Mg$_2$PbMnO$_6$ in #146 by DFT (PBEsol) → elastic stiffness coefficient c$_{44}$ 79.19 GPa, maximum site-projected spin moment 2.684 Bohr magnetons, magnetocrystalline anisotropy energy (positive for an easy axis) 0.000 meV/atom, uniaxial magnetocrystalline anisotropy constant K$_u$ (positive for easy axis) 0.006 MJ/m³, atomic orbital magnetic moment (most magnetic element) -0.027 Bohr magnetons, Voigt-Reuss-Hill Poisson ratio ν$_{VRH}$ 0.288
BaZnBiSb in #139 by PET-OMAD-S (machine-learned potential) → elastic stiffness coefficient c$_{44}$ 19.80 GPa, Voigt-Reuss-Hill Poisson ratio ν$_{VRH}$ 0.256, polycrystalline P-wave velocity 2.920 km/s, transverse elastic wave velocity in the polycrystal 1.672 km/s, θ$_D$ from the mean sound velocity 177.9 K
Co$_6$Pd in #139 by PET-OMat-S (machine-learned potential) → elastic stiffness coefficient c$_{44}$ 130.6 GPa, Voigt-Reuss-Hill Poisson ratio ν$_{VRH}$ 0.255, polycrystalline P-wave velocity 5.397 km/s, transverse elastic wave velocity in the polycrystal 3.093 km/s, θ$_D$ from the mean sound velocity 452.5 K
YNbO$_4$ in #141 by SevenNet-0 (machine-learned potential) → elastic stiffness coefficient c$_{44}$ 5.91 GPa, ω$_{max}$(Γ) of the simulation cell 884.3 cm-1, Voigt-Reuss-Hill Poisson ratio ν$_{VRH}$ 0.414